DFT results

A (11-20) film of Sr2BiI (about 10 Å thick (on the ordered crystal's own axes), with P for the outermost Bi) was studied in PBEsol, where its electron affinity equals 2.27 eV.

Within r2SCAN, a substitutional Hf impurity at the Ti site (HfTi) (next to 12 Mn and 4 Ti) in trigonal Ti3Mn8Ga [P3m1] (on 1 of 9 sublattice sites) is found to have a substitution energy of 0.22 eV.

monoclinic Ba4Co3NiGa8 [Cm] was studied in r2SCAN, where its calculated density equals 6.411 g cm⁻³, its mean nearest-neighbor separation equals 2.629 Å, its a equals 8.180 Å, its unit cell dimension b equals 14.12 Å, its c-axis length equals 6.359 Å and its lattice parameter β (conventional cell) equals 108.8 °.

Within PET-OMat-S (machine-learned potential), a rhombohedral Rh3In4(0001) slab [R-3m] (thickness t = 14.5 Å) is found to have a surface energy per unit area of 0.84 J m-2.

Within MVS, the (100) surface of PtGeS [Pca21] (11.7 Å film) is found to have a valence band maximum below the vacuum level of 5.08 eV.

Within r2SCAN+D3(BJ)-ATM, a neutral N-on-Zn antisite in Ti3ZnN [P63/mmc] (30-atom cell) is found to have a DOS near EF (about ±0.4 eV) of 0.513 states/eV per atom.

Sc6MnAs2 [P-62m] was studied in HSE06, where its DOS near EF (about ±0.4 eV) equals 0.535 states/eV per atom.

Ga2Al2PSb2As [Pmm2] was studied in HSE06, where its harmonic mean of the directional hole effective masses equals 0.185 mₑ and its energy relative to the composition-weighted average of Ga2Al2PAs3 and Ga2Al2PSb3 in their Pmm2 forms equals 28.66 meV atom⁻¹.